First-principles data

PBEsol predicts that the (11-20) surface of YZr3C2S2 [P3m1] (3.4 Å film) has a density of states within about 0.2 eV of the Fermi level of 0.586 states/eV per atom.
r2SCAN predicts that the hexagonal vanadium disilicide(11-20) surface (5.3 Å film) has a density of states within about 0.2 eV of the Fermi level of 0.659 states/eV per atom.
v2-sregTM gives BMg2Pd2Pt4 [I4/mmm] a density of states within about 0.2 eV of the Fermi level of 0.490 states/eV per atom.
WC gives Ni4Pt3 [R3m] a density of states within about 0.2 eV of the Fermi level of 1.613 states/eV per atom, a spin polarisation near the Fermi level of -68.50 % and a largest spin moment on one atom of 0.797 μB.
HSE06 gives the (010) surface of TiNiCu2 [P21/m] (3.8 Å film) a density of states within about 0.2 eV of the Fermi level of 0.421 states/eV per atom.
r2SCAN gives the AlFe2Pd8(001) surface [C2/m] (17.4 Å film) a density of states within about 0.2 eV of the Fermi level of 0.569 states/eV per atom, a spin polarisation near the Fermi level of -44.46 % and a largest spin moment on one atom of 3.577 μB.
HSE06 gives Cr4Mo2V3 [P-3m1] a density of states within about 0.2 eV of the Fermi level of 0.426 states/eV per atom.
PBEsol gives the AuPdTi(110) surface [I4mm] (9.4 Å film) a density of states within about 0.2 eV of the Fermi level of 0.710 states/eV per atom.
PBEsol gives the (100) surface of Ge5Si3C2 [Imm2] (7.2 Å film) a density of states within about 0.2 eV of the Fermi level of 0.301 states/eV per atom.
PBEsol predicts that the CuGaZr(11-20) surface [P-6m2] (4.1 Å film) has a density of states within about 0.2 eV of the Fermi level of 1.278 states/eV per atom.
r2SCAN predicts that the (10-10) surface of MgScGa [P-62m] (12.0 Å film) has a density of states within about 0.2 eV of the Fermi level of 0.619 states/eV per atom.
r2SCAN-L gives the CoFe2Ni3(10-10) surface [P-3m1] (8.5 Å film) a density of states within about 0.2 eV of the Fermi level of 1.045 states/eV per atom, a spin polarisation near the Fermi level of -71.67 % and a largest spin moment on one atom of 2.898 μB.
HSE06 predicts that a (001)-oriented film of C2Nb2V (about 11 Å thick (on the ordered crystal's own axes), with W for the outermost V) has a density of states within about 0.2 eV of the Fermi level of 0.467 states/eV per atom.
LDA predicts that TiTe4 [P4/mcc] has a density of states within about 0.2 eV of the Fermi level of 0.375 states/eV per atom.
HSE06 gives a (101)-oriented film of RhSn2 (about 11 Å thick, with Ge for the outermost Sn) a density of states within about 0.2 eV of the Fermi level of 0.406 states/eV per atom.
HSE06 gives the Sn2TaTi3(10-10) surface [P-3m1] (12.1 Å film) a density of states within about 0.2 eV of the Fermi level of 0.566 states/eV per atom.
r2SCAN predicts that the Ag2Ca3(101) surface [P4/mbm] (11.4 Å film) has a density of states within about 0.2 eV of the Fermi level of 0.667 states/eV per atom.
r2SCAN-L predicts that ZrAsS [Immm] has a density of states within about 0.2 eV of the Fermi level of 0.192 states/eV per atom.
PBEsol gives the (110) surface of MgCdSSe [P4/mmm] (13.6 Å film) a density of states within about 0.2 eV of the Fermi level of 0.069 states/eV per atom.
PBEsol predicts that the (100) surface of Ba2O [P4/nmm] (5.1 Å film) has a density of states within about 0.2 eV of the Fermi level of 1.101 states/eV per atom.
PBEsol predicts that the AlGa3La(100) surface [I4mm] (11.2 Å film) has a density of states within about 0.2 eV of the Fermi level of 0.357 states/eV per atom.
rMS-RPBEl gives the (001) surface of AuCuIn [I4/mmm] (6.8 Å film) a density of states within about 0.2 eV of the Fermi level of 0.467 states/eV per atom.
r2SCAN+rVV10 predicts that the (101) surface of Sc5Ru4In [P4/mmm] (6.3 Å film) (remark: doubtful) has a density of states within about 0.2 eV of the Fermi level of 0.697 states/eV per atom.
PBEsol gives L12 Ir3Ta a density of states within about 0.2 eV of the Fermi level of 0.368 states/eV per atom and a mean Fermi velocity of 6.056 10⁵ m/s.
HSE06 gives the O2Zr3(10-11) surface [R-3c] (6.9 Å film) a density of states within about 0.2 eV of the Fermi level of 0.585 states/eV per atom.
HSE06 gives the Mo2V(010) surface [P2_1/m] (10.9 Å film) a density of states within about 0.2 eV of the Fermi level of 0.629 states/eV per atom.
rVV10 gives a (0001)-oriented film of Ga2Mg (about 10 Å thick, with Al for the outermost Ga) (remark: doubtful) a density of states within about 0.2 eV of the Fermi level of 0.466 states/eV per atom.
r2SCAN+D3(BJ) predicts that the (100) surface of Pd2AsTe [P21/c] (8.1 Å film) has a density of states within about 0.2 eV of the Fermi level of 0.400 states/eV per atom.
vdW-DF3-opt2 predicts that the Ni2ScZr2(101) surface [P4/mbm] (10.4 Å film) has a density of states within about 0.2 eV of the Fermi level of 1.103 states/eV per atom.
PBEsol gives a (001) film of Ir2Ni (about 12 Å thick ({110} on the underlying cubic axes), with Rh for the outermost Ir) a density of states within about 0.2 eV of the Fermi level of 1.485 states/eV per atom.
PBEsol gives Ag7Al3 [Pmm2] (remark: doubtful) a density of states within about 0.2 eV of the Fermi level of 0.278 states/eV per atom.
PBEsol predicts that the (001) surface of TiVN [P21/c] (8.6 Å film) has a density of states within about 0.2 eV of the Fermi level of 0.786 states/eV per atom.